Calculated properties

Crystal; Symmetry; Case; Functional; Remark; Energy of formation [eV]
ScPt2Ga7; I4/mmm; neutral Ga vacancy (4-fold site), 30-atom cell, from the pure elements; optPBE-vdW; doubtful: it includes the strain energy of another functional's geometry; 0.78
ordered Cd0.25Zn0.75Te; P-4m2; neutral vacant Zn site (Va_Zn) (site 1 of 2), 32-atom cell, from the pure elements; r2SCAN+D3(BJ)-ATM+SOC; doubtful: it includes the strain energy of another functional's geometry; 2.47
Al3 N1 P2; P3m1; neutral vacant Al site (Va_Al) (site 6 of 6), 48-atom cell, from the pure elements; DFT-r2SCAN; -; 5.33
SrCoSi; P4/nmm; neutral Si-on-Co antisite, 24-atom cell, from the pure elements; DFT-r2SCAN; -; 1.03
TaSn4Se10; P-3m1; neutral Se vacancy (site 5 of 5), 45-atom cell, from the pure elements; r2SCAN+D3(BJ); doubtful: the cells may differ in a second way, such as a distortion that only some of them made, so their differences needn't come from the stated change; 1.48
Mg14GaSn; Amm2; neutral H interstitial, 32-atom cell, from the pure elements; PET-OMat-S (machine-learned potential); -; 0.23
Ba2MoO4; I4/mmm; neutral O vacancy (next to 2 Mo), 35-atom cell, from the pure elements; DFT-r2SCAN; -; 6.16
ordered K0.2Na0.8I; Immm; neutral K antisite on the Na site (K_Na) (site 1 of 2), 30-atom cell, from the pure elements; SOGGA; -; -0.29